Computed values

DFT-LDA gives a neutral N-on-Cl antisite defect (N_Cl) in rhombohedral Ti2N2ClBr [R3m] (24-atom host supercell, chemical potentials taken from the elemental phases) a formation energy of 5.17 eV.

EAM (force field) predicts that orthorhombic intermetallic Fe5Ni [Cmmm] (remark: without LO-TO splitting) has a highest zone-center phonon of 312 cm⁻¹.

DFT (PBE) gives MgZnGe2O6 [R3] a lattice constant a of 5.025 Å, a lattice constant c of 14.01 Å, a density of 5.380 g/cm³, a mean distance to the nearest neighbour of 1.923 Å and a mean distance from Ge to its 6 nearest neighbours of 1.933 Å.

DFT-LDA predicts that a (0 1 0)-oriented surface of orthorhombic lead zirconate titanate 50/50 [Amm2] (16.1-Å-thick slab) (remark: doubtful: it includes the strain energy of another functional's geometry) has a surface energy of 1.04 J/m².

DFT (PBEsol) predicts that a (11-20)-oriented surface of trigonal Mg2AsI [P3m1] (8.2-Å-thick slab) has a surface energy of 0.52 J/m².

DFT-LDA gives monoclinic AlIn5Ga2Te3Se5 [Pm] a volume of 28.9 Å³ per atom.

In the lab, ZnS (phase not stated) shows an ionisation energy of 7.5 eV. PBE+D3(BJ) predicts that a (11-20)-oriented surface of hexagonal zinc(II) sulfide (5.8-Å-thick slab) has an ionization energy of 6.28 eV.

DFT (PBEsol) gives SrCaZnN2 [Cmcm] a shear modulus (Hill average) of 40.53 GPa, a Young's modulus (Hill average) of 103.7 GPa, a highest zone-centre vibration of the computed cell of 674.1 cm⁻¹, an energy of mixing from Ca2ZnN2 and Sr2ZnN2 in the I4/mmm structure of 24.14 meV/atom, a Poisson's ratio (Hill average) of 0.279 and a longitudinal speed of sound in a polycrystal of 5.571 km/s.